Computed values

Task: estimate the PBEsol result for Al4PAsSb2 (P3m1, No. 156).
Answer: theoretical largest energy gap near the Fermi level 0.267 eV and theoretical E_gap (HOMO-LUMO) 0.267 eV

Task: estimate the HSE06 result for W substituting for Mo (site 1 of 2) in LaAgMo2O8 (I-4) (25% W).
Answer: theoretical largest energy gap near the Fermi level 4.378 eV and theoretical E_gap (HOMO-LUMO) 4.378 eV

Task: estimate the HSE06+D3(BJ) result for As substituting for Se (next to 3 Zr) in ZrSn3S6Se2 (P3m1) (1 in 6).
Answer: theoretical largest energy gap near the Fermi level 0.627 eV and theoretical E_gap (HOMO-LUMO) 0.000 eV

Task: estimate the HSE06 result for V_Br^{×} (site 1 of 2) in Na2PbMnBr6 (R3, No. 146) (cell size N_atoms = 30).
Answer: theoretical largest energy gap near the Fermi level 2.304 eV, theoretical E_gap (HOMO-LUMO) 1.281 eV, net magnetic moment of the simulation cell (spin only) 14 μB and highest spin magnetic moment among all atomic sites 4.661 μB